Calculated properties

| Compound | Symmetry | Functional | Layer thickness between outermost atomic planes [angstrom] | Repeat distance per layer in the bulk [angstrom] | Shortest interlayer contact [angstrom] |
|---|---|---|---|---|---|
| C6H4KNO3 | P21/c | r²SCAN+rVV10 | 12.01 | 11.85 | 2.23 |